Task: estimate the DFT-r2SCAN result for Ar in an interstitial position (Ar_i) in Al1 Sc1 (space group Pm-3m) (argon in its most stable position, adjacent to 2 Al and 4 Sc, with off-site displacement of host Al).
Answer: partial charge on argon from Bader analysis -0.59 e and V_Bader(Ar) 17.3 Å^3

Q: What does DFT-r2SCAN give for interstitial Ar (Ar_i) diffusion in Pd (space group Fm-3m) (Ar kicks out a host Pd in its rest configuration, highest-energy saddle point for 3D diffusion, 6×Pd around Ar, displaced host Pd) (remark: run without spin, though r2SCAN would give the crystal moments)?
A: The partial charge on argon from Bader analysis is -0.07 e and the V_Bader(Ar) is 12.9 Å^3.